{"compound": "InCl3 adsorbed on Si(111), with one H on each top Si atom", "system": "coverage 0.87 per nm², intact", "method": "rev-vdW-DF2//r2SCAN+rVV10", "remark": "not checked against measurements; counts from the monomer, though the vapour can be largely dimers", "adsorption energy (negative if bound) [eV]": -0.58}
{"compound": "thiophene adsorbed on fluorinated α-Al2O3(0001), with 15.3 bridging F per nm²", "system": "coverage 0.73 per nm², intact", "method": "r2SCAN+rVV10", "remark": "not checked against measurements", "adsorption energy (negative if bound) [eV]": -0.35}
{"compound": "1,2,4-triazole adsorbed on α-cristobalite SiO2(101) with 4.9 single silanols per nm²", "system": "not dissociated, surface concentration 0.61E14 cm-2", "method": "r2SCAN+rVV10", "remark": "this method missed its lab check", "adsorption energy (negative if bound) [eV]": -1.16}
{"compound": "GaEt3 adsorbed on hydroxylated monoclinic HfO2(-111), with 2.3 terminal OH and 2.3 bridging OH per nm²", "system": "not dissociated, surface concentration 0.76E14 cm-2", "method": "r2SCAN+rVV10", "remark": "not checked against measurements", "adsorption energy (negative if bound) [eV]": -1.61}
{"compound": "Sb(OEt)3 adsorbed on bare Cu(111)", "system": "not dissociated, surface concentration 0.67E14 cm-2", "method": "vdW-DF2", "remark": "the same calculation in r2SCAN+rVV10 missed its lab check; partly dissociated, with a bond stretched by over 18%", "adsorption energy (negative if bound) [eV]": -1.06}
{"compound": "aniline adsorbed on diamond(100)-(2×1), with one H on each dimer atom", "system": "not dissociated, surface concentration 0.99E14 cm-2", "method": "rev-vdW-DF2//r2SCAN+rVV10", "remark": "not checked against measurements", "adsorption energy (negative if bound) [eV]": -0.43}
{"compound": "CH3CCH adsorbed on Al-terminated Al3Ti(110)", "method": "r2SCAN+rVV10//rev-vdW-DF2", "remark": "the same calculation in rev-vdW-DF2 missed its lab check", "adsorption energy E_ads (negative = bound) [eV]": -2.17, "formation energy w.r.t. CH4(g) + H2(g) [eV]": 3.14}
{"compound": "benzene adsorbed on bare θ-TaN(0001), ending in Ta", "system": "not dissociated, surface concentration 1.12E14 cm-2", "method": "rev-vdW-DF2", "remark": "the same calculation in r2SCAN+rVV10 missed its lab check; the surface is metastable, as it has a lower form", "adsorption energy (negative if bound) [eV]": -3.22}
{"compound": "AlMe2Cl adsorbed on β-Si3N4(10-10) with 4.5 NH2 and 4.5 NH per nm²", "system": "not dissociated, surface concentration 0.76E14 cm-2", "method": "CCSD(T)-corrected RPA+rSE//r2SCAN+rVV10", "remark": "not checked against measurements; counts from the monomer, though the vapour can be largely dimers", "adsorption energy (negative if bound) [eV]": -1.90}
{"compound": "BuOH adsorbed on hydroxylated anatase TiO2(001), with 4.7 terminal OH per nm²", "system": "not dissociated, surface concentration 0.78E14 cm-2", "method": "HSE06-D3//r2SCAN+rVV10", "remark": "not checked against measurements; the real surface's reconstruction is left out", "adsorption energy (negative if bound) [eV]": -1.04}
{"compound": "AlI adsorbed on RhAl(110) exposing both Al and Rh atoms", "method": "r2SCAN+rVV10//rev-vdW-DF2", "remark": "the same calculation in rev-vdW-DF2 missed its lab check", "adsorption energy E_ads (negative = bound) [eV]": -3.62, "formation energy referenced to solid Al and gas-phase HI and H2 [eV]": -2.77}
{"compound": "RuCp2 adsorbed on Ru(0001) precovered with 7.5 NH per nm²", "system": "slab cell with a surface area of 1.59 nm²", "method": "optB88-vdW//rev-vdW-DF2", "remark": "the same calculation in rev-vdW-DF2 missed its lab check on clean surfaces", "adsorption energy E_ads (negative = bound) [eV]": -0.98}
{"compound": "acetylacetone (enol) adsorbed on hydroxylated hexagonal La2O3(0001), with 10.0 OH per nm²", "system": "coverage 0.83 per nm², intact", "method": "rev-vdW-DF2//r2SCAN+rVV10", "remark": "not checked against measurements; one of several forms of this termination; the surface is metastable, as it has a lower form; at best metastable, as a reacted form is lower in r2SCAN+rVV10; a bond of the surface opens", "adsorption energy (negative if bound) [eV]": -0.87}
{"compound": "NH3 adsorbed on hydroxylated wurtzite ZnO(0001), with 5.6 bridging OH per nm²", "system": "coverage 0.92 per nm², intact", "method": "RPA+rSE@PBEsol//r2SCAN+rVV10", "remark": "not checked against measurements; the slab has an unscreened polarization field; a bond of the surface opens", "adsorption energy (negative if bound) [eV]": -0.96}
{"compound": "MoF4 on Mo(110)", "method": "rev-vdW-DF2", "remark": "this method missed its lab check", "adsorption energy E_ads (negative = bound) [eV]": -4.34, "formation energy referenced to solid Mo and gas-phase HF and H2 [eV]": -3.97}
{"compound": "tricarbonyl(2,3-dimethylbutadiene)ruthenium adsorbed on bare α-MoO3(010)", "system": "not dissociated, surface concentration 0.77E14 cm-2", "method": "RPBE-D3//r2SCAN+rVV10", "remark": "not checked against measurements; the gap nearly closes, so it's sensitive to the cell and method", "adsorption energy (negative if bound) [eV]": -0.52}
{"compound": "AsH3 on the bare CoSi2(111) surface, terminated by a complete Si-Co-Si trilayer", "system": "not dissociated, surface concentration 0.91E14 cm-2", "method": "vdW-DF2", "remark": "not checked against measurements", "adsorption energy (negative if bound) [eV]": -0.32}
{"compound": "Hacac adsorbed on Al-terminated θ-CuAl2(001)", "system": "Hacac: acetylacetone (enol)", "method": "optB88-vdW//rev-vdW-DF2", "remark": "the same calculation in rev-vdW-DF2 missed its lab check", "adsorption energy E_ads (negative = bound) [eV]": -2.18, "formation energy E_f with respect to gaseous CH4, H2O and H2 [eV]": 3.05}
{"compound": "AlHMe2 adsorbed on a free monolayer of MoS2", "system": "coverage 0.72 per nm², intact", "method": "r2SCAN+rVV10", "remark": "not checked against measurements; counts from the monomer, though the vapour can be largely dimers", "adsorption energy (negative if bound) [eV]": -0.58}
{"compound": "N2H4(ads) on Si0.5Ge0.5(100)-(2×1)-Cl, with two Cl per dimer, one on each atom", "system": "not dissociated, surface concentration 0.82E14 cm-2", "method": "r2SCAN+rVV10", "remark": "not checked against measurements; one random arrangement of the alloy", "adsorption energy (negative if bound) [eV]": -0.73}
{"compound": "Ir(acac)3 adsorbed on Al-precovered Ir(111) (11.2 Al/nm²)", "system": "1.61 nm² cell, acac: acetylacetonate", "method": "optB88-vdW//rev-vdW-DF2", "remark": "the same calculation in rev-vdW-DF2 missed its lab check on clean surfaces; the search may have missed a lower arrangement of the layer", "adsorption energy E_ads (negative = bound) [eV]": -0.80}
{"compound": "SiH2F2 adsorbate on Si-terminated RhSi(011) with the MnP structure (lattice axes b < a < c)", "method": "RPBE//rev-vdW-DF2", "remark": "the same calculation in rev-vdW-DF2 missed its lab check; some starts fell apart, so it may be short-lived", "adsorption energy E_ads (negative = bound) [eV]": 0.06, "formation energy E_f with respect to gaseous HF, SiH4 and H2 [eV]": -2.16}
{"compound": "CO on Rh(111) with 9.9 preadsorbed O atoms per nm²", "system": "slab cell with a surface area of 1.01 nm²", "method": "optB88-vdW//rev-vdW-DF2", "remark": "the same calculation in rev-vdW-DF2 missed its lab check on clean surfaces; the layer rearranges into a higher form than its reference, and a lower one may exist; the search may have missed a lower arrangement of the layer", "adsorption energy E_ads (negative = bound) [eV]": -1.17, "ΔE_ads relative to the clean surface (positive = weaker adsorption) [eV]": 0.83}
{"compound": "MoO2Cl2 on hydroxyl-covered β-Ga2O3(010), terminal OH density 5.8 nm⁻², bridging OH density 5.8 nm⁻²", "system": "not dissociated, surface concentration 0.73E14 cm-2", "method": "ωB97M-V//r2SCAN+rVV10", "remark": "not checked against measurements", "adsorption energy (negative if bound) [eV]": -1.71}